We ran r2SCAN on an O atom (bonded to 2 In and 2 Zn; 2.80 Å from the defect) at an O vacancy with one H 2.1 Å away (charge -1; as H on metal; the missing O was bonded to 2 In and 2 Zn; the metals nearest to the vacant site are Zn at 1.7 Å, In at 2.0 Å, Zn at 2.3 Å, In at 2.6 Å and Zn at 2.6 Å) in amorphous In-Zn oxide (In:Zn = 1:3) (remark: not checked against measurements; a learned potential made the glass; it may ionize in a larger cell; metals trap two of the electrons, and in HSE06 such forms are almost never as stable as charge +1; without the cell's charged background, about 0.2 eV higher per unit of positive charge; with the core hole its sign may differ) and found that its ΔEB(O 1s, initial state) with respect to the pristine-film O average is -0.45 eV and its O 1s binding energy shift without final-state effects, relative to the same atom in the absence of the defect is 0.16 eV. When the reaction Si-C + CH3OH → Si-OCH3 + H-C of one molecule with one Si-C bond in H-containing amorphous SiOCN (11 at.% H, simulated as Si₄₀O₄₀N₁₈C₁₀H₁₄) (at one 1.98 Å bond picked for a low transition state and for a low product, with the attacked Si bonded to 2 O, 1 N and 1 C, and the leaving C to 2 H and 2 Si at angles of 97°, 109° and 140° to the bond) is calculated with transition-state theory on r2SCAN+rVV10 (remark: not checked against measurements; the glass is a bond-switching model; no tunnelling or back reaction), the base-10 logarithm of the ZPE-inclusive rate prefactor in s⁻¹ at 25 °C is 14.6, the log10 of the rate constant in s⁻¹ from the pre-reaction complex at 400 °C is 13.3, the reaction rate per bond at 400 °C in equilibrium with a gas reservoir at 1 bar (log10 of the value in s⁻¹) is 0.6, the base-10 logarithm of the ZPE-inclusive rate prefactor in s⁻¹ at 400 °C is 14.1, the log10 of the rate constant in s⁻¹ from the pre-reaction complex at 900 °C is 13.6 and the reaction rate per bond at 900 °C in equilibrium with a gas reservoir at 1 bar (log10 of the value in s⁻¹) is 2.2. When a random O atom in amorphous GaZnO_x (Ga/Zn = 2/1) (defect-free) is calculated with LAK with a full core hole on r2SCAN geometries (remark: such values missed their lab check; a learned potential made the glass), the arithmetic mean of the oxygen K-edge onsets of the 18 sites whose bonding environment is 3 Ga (defined at 0.25 Mb, 1 eV spectral broadening, energy axis calibrated with the measured ZnO peak) is 532.97 eV, the mean E_onset at the O K edge (7 sites bonded to 1 Ga + 2 Zn, threshold 0.25 Mb, broadening 1 eV, calibrated to expt. ZnO peak) is 531.94 eV, the mean E_onset at the O K edge (4 sites bonded to 1 Ga + 3 Zn, threshold 0.25 Mb, broadening 1 eV, calibrated to expt. ZnO peak) is 532.53 eV, the center of gravity of the O K-edge absorption from 528 to 548 eV (mean of 64 sites, 1 eV broadening, energy scale calibrated to the measured ZnO peak) is 538.72 eV, the O K-edge absorption centroid (528–548 eV, 1 eV broadening, calibrated to the measured ZnO peak, minimum over 64 sites) is 538.29 eV and the centroid energy Ec of the O K-edge X-ray absorption spectrum (integration window 528–548 eV, 1 eV broadening, measured ZnO peak as energy calibrant, largest value for 64 sites) is 539.23 eV. When a C atom (bonded to 3 H and O; one of 3 alike) of intact adsorbed Si(nPr)(OMe)3 on hydroxylated anatase TiO₂ (001) facet with 4.7 singly coordinated OH groups per nm² (coverage 0.78 per nm²) is calculated with HSE06 ΔSCF on r2SCAN+rVV10 geometries (remark: not checked against measurements; the real surface's full reconstruction is left out), the core-level C 1s binding-energy shift (relative to C bonded to 3 H and O in gaseous Si(nPr)(OMe)3, a mean over 3 such atoms) is -0.16 eV. We ran transition-state theory on PBEsol on a Pb adatom on Rh(111) (remark: the same calculation in r2SCAN+rVV10 missed its lab check on barriers; only a scale, as the barrier is under 3 kT) and found that its single-path hopping rate in the most favourable direction at 100 °C is 6.6e+10 s⁻¹, its single-path hopping rate in the most favourable direction at 250 °C is 1.4e+11 s⁻¹ and its single-path hopping rate in the most favourable direction at 400 °C is 2.1e+11 s⁻¹. When the Cl_O–La_Al pair in sapphire (alumina) (charge 0, spin 1/2, about C1 symmetry, nucleus: Cl with 3 Al at 2.13 to 2.25 Å and 1 La at 2.61 Å, part of the defect, 2.61 Å from the atom with the most spin) is calculated with HSE06 (remark: this charge is never the stable one), the ∫(ρ↑ − ρ↓) dV over the atom's Voronoi cell is 0.054 electrons, the integrated p spin density inside the atomic PAW sphere is -0.005 electrons and the d-projected spin magnetization within the atom's PAW sphere is 0.019 electrons. When an ordered monolayer of the thiol C12H10S (R-SH → RS* + ½ H2, R = biphenyl-4-yl) on bare (110)-oriented tantalum surface (3.72 molecules per nm², 2 per cell) is calculated with optB88-vdW on rev-vdW-DF2 geometries (remark: not checked against measurements; noisy by about 0.05 eV), the work function of the unfunctionalized surface is 4.98 eV. When a free-standing (001) film of 6 cation layers cut from antipolar orthorhombic (Pbca) HfO2 (indexed on a 10.0 × 5.2 × 5.0 Å cell, bare, doped with 2 Al for Hf and 1 O vacancy per 52 Å² cell, dopants in the outermost cation layer) is calculated with one-shot HSE06 on r2SCAN+rVV10 orbitals and geometries (remark: the same calculation in r2SCAN+rVV10 missed its lab check; the doped film is only metastable with the dopants in the middle), the E(Al in the given layer) − E(Al at the film center) is -1.239 eV per Al. When Be impurity in hexagonal niobium nitride [P6̄m2] (rich limits set by the pure elements or spontaneous vacancies, ignoring other compounds) is calculated with RPBE on r2SCAN geometries (remark: not checked against measurements), the Nb-rich equilibrium activation enthalpy of interstitial diffusion, with its most stable site as the zero of energy is 4.56 eV and the N-rich equilibrium activation enthalpy of interstitial diffusion, with its most stable site as the zero of energy is 5.44 eV. When Bᵢ diffusion in trigonal divanadium nitride [P3̄1m] (at the highest saddle for diffusion within the (001) plane, B next to 6 V) is calculated with r2SCAN, the shortest B-V interatomic distance is 1.86 Å, the distance between the B atom and the closest V site of the perfect lattice is 1.36 Å and the jump length of B is 2.82 Å. We ran ωB97M-V/C-PCM//B3LYP-D4 on the aqueous oxidation of the Ge-Ge bond of Ge(GeH3)3-GeH3 (a cluster model of germanium) by H2O2 with HF (3 further explicit waters, etchant at 1 mol/L, its parts already together, one-step oxidation) (remark: this method missed its lab check; probably too high, as this functional overestimates saddles with a long O-O bond) and found that its ΔG‡ relative to separated reactants for 2 Ge-O bonds forming, Ge-Ge bond breaking, O-O bond breaking and H transfer, 25 °C is 174.1 kJ mol⁻¹. We ran HSE06 on r2SCAN geometries on an O atom (bonded to 1 In, 1 Ga and 2 Zn; 2.86 Å from the defect) at an O vacancy holding two H (charge +2; as one H on metal and a hydroxyl; the missing O was bonded to 3 In and 1 Zn; nearest metals In at 2.1 Å, In at 2.3 Å, Zn at 2.3 Å, In at 2.6 Å and Ga at 3.3 Å) in amorphous In-Ga-Zn-O (In:Ga:Zn = 4:1:1) (remark: such values missed their lab check; a learned potential made the glass) and found that its NQCC C_Q for ¹⁷O is 4.07 MHz. When the gas-phase oxidative addition Mo(CH2CHCH2)Cp(CO) + HI → MoH(CH2CHCH2)CpI(CO) is calculated with PW6B95-D3(BJ)//ωB97X-D3(BJ) (remark: the same calculation in ωB97M-V missed its lab check on transition metals' reaction enthalpies; the path may end in a higher isomer of the product), the enthalpy change of the reaction at 298 K is -156.3 kJ mol⁻¹. When thermal ALD of ZrSi2 on Si-terminated ZrSi2(021) (axes c < a < b) from Zr(N(CH3)2)3Cp, then Si3H8 (doses: 10 Pa for 2 s then 100 Pa for 10 s, with 5 s purges) is calculated with a mean-field microkinetic model on RPBE//rev-vdW-DF2 (worse than guessing on published processes) (remark: this model missed its lab check; the model has no sink for the precursor's carbon, so any that stays limits growth; no growth of ZrSi2; that may be false, as this functional puts deposition too far uphill), the net GPC (Si, 400 °C) is 0.00 atoms/nm² and the net GPC (Zr, 400 °C) is 0.00 atoms/nm². We ran r2SCAN on cubic cobalt disilicide [Fm3̄m] (fluorite-type structure, in shear on (110) along [001], other stresses relaxed) (remark: past the first instability in r2SCAN) and found that its frequency of the softest non-translational phonon mode in a small supercell under 14% shear strain (negative values denote imaginary modes) is -1.51 THz. We ran r2SCAN on a freestanding 1.46 nm (110) film of cubic platinum dialuminide [Fm3̄m] (7 atomic layers) (remark: not checked against measurements) and found that its excess energy with respect to bulk at 0 K is 0.220 eV atom⁻¹ and its energy relative to bulk, normalised to the nominal surface area (T = 0 K) is 1.50 J/m2. We ran r2SCAN molecular dynamics on the recoil ejection of Ga(NH2) from the surface of NH₂,H-passivated GaN(101̄0) (1 NH₂ per outermost Ga, 1 H per outermost N) (kick along the outward normal to the group Ga(NH2) as a whole, which has 3 Ga-N bonds to the surface and whose Ga lies 2.47 Å below the highest atom, 0.99 nm² cell at 0 K) (remark: not checked against measurements; may be off, as the trajectory didn't conserve energy well; the threshold for a recoil of one of its atoms alone could be quite different) and found that its threshold recoil energy is 12.3 eV and its ratio of the threshold recoil energy Tth to the fixed-atom removal energy E_rem is 1.66. We ran G₀W₀@r2SCAN + r2SCAN+rVV10 relaxation energies on Ruᵢ in tetragonal AlGaSb₂ [P4̄m2] (an ordered alloy) (remark: a lower state may be missing; spin-orbit coupling matters here, and is left out; less sure for a partly filled d or f shell; a charge may not be stable; not converged with the cell's size; not checked against measurements) and found that its (+1/+2) CTL above the VBM is 0.12 eV. We ran r2SCAN ΔSCF on r2SCAN+rVV10 geometries on a surface Pt atom (bonded to H and 9 Pt, and to 2 B of the adsorbate; 0.2 Å above the adsorbate-free surface's top heavy atom) beside reacted B2H6 (split into B2H3 (on Pt) and 3 × H (on Pt)) on bare (111)-oriented platinum surface (coverage 0.94 per nm²) (remark: its lab check passed, but had no case like this; other products may be lower) and found that its Pt 4f7/2 binding energy (referenced to the Fermi level, calibrated to one measured line) is 72.10 eV, its XPS chemical shift of Pt 4f7/2 from the substrate component is 1.04 eV, its initial-state term of ΔEB(Pt 4f7/2) relative to the substrate line is 0.53 eV and its final-state relaxation term in BE(Pt 4f7/2) − BE(substrate Pt 4f7/2) is 0.51 eV. When an N atom (in a molecule with no bond to the surface; bonded to 2 C and Zr; accepting an H bond from N; one of 4 alike) of intact adsorbed Zr(NMe2)4 on β-Si3N4(0001) with 6.0 NH2 and 6.0 NH per nm² (coverage 0.67 per nm²) is calculated with PBEsol ΔSCF on r2SCAN+rVV10 geometries (remark: not checked against measurements), the N 1s core-level shift relative to N bonded to 2 C and Zr in gas-phase Zr(NMe2)4 is -0.71 eV. When the gas-phase abstraction ReCl5 + CH3 → ReCl4 + CH3Cl is calculated with transition-state theory with Eckart tunneling on ωB97M-V//ωB97X-D3(BJ) (remark: not checked against measurements; strong spin-orbit coupling is left out), the log10 of the reaction efficiency k/k_coll at 100 °C in the high-pressure limit is -4.1, the log10 of the reaction efficiency k/k_coll at 200 °C in the high-pressure limit is -3.9, the log10 of the reaction efficiency k/k_coll at 300 °C in the high-pressure limit is -3.7 and the log10 of the reaction efficiency k/k_coll at 400 °C in the high-pressure limit is -3.5. We ran HSE06 + transition-state theory with r2SCAN prefactors on hydrogen interstitial defect in a-In-Ti-O, In/Ti = 5/1 (155-atom sample no. 4) (remark: a learned potential made the glass; the activation energy is too high, to judge by measurements on In-Ga-Zn oxides) and found that its log10 of the defect diffusion coefficient in cm²/s for charge state +1 at 100 °C is -15.0, its log10 of the defect diffusion coefficient in cm²/s for charge state +1 at 200 °C is -12.1, its log10 of the defect diffusion coefficient in cm²/s for charge state +1 at 300 °C is -10.3 and its log10 of the defect diffusion coefficient in cm²/s for charge state +1 at 400 °C is -9.0. We ran r2SCAN+rVV10 on the reaction Si-Si + NH3 → Si-NH2 + H-Si of one molecule with one Si-Si bond in silicon-rich hydrogenated amorphous silicon nitride (SiN:H) with 13% H (modelled as Si52N56H16) (at one 2.37 Å bond picked as typical, with the attacked Si bonded to 2 N and 2 Si, and the leaving Si to 1 H, 2 N and 1 Si at angles of 100°, 114° and 119° to the bond) (remark: the glass is a bond-switching model; other bonds change too; the highest of 2 saddles; a higher saddle may lie on the way) and found that its ZPE of the transition state minus that of the free gas and the empty glass is 0.01 eV. We ran r2SCAN on manganese diffusion by exchange with a vacancy in cubic rhodium aluminide [Pm3̄m] (on Rh's site, paired with a vacancy of Rh) and found that its net Bader charge of the Mn atom in the transition state is -1.64 e, its transition-state manganese magnetic moment is 0 Bohr magnetons, its relaxation volume at the saddle point is -0.7 Å^3, its d_min(Mn-Al) at the TS is 2.38 Å and its d_min(Mn-Rh) at the TS is 2.97 Å.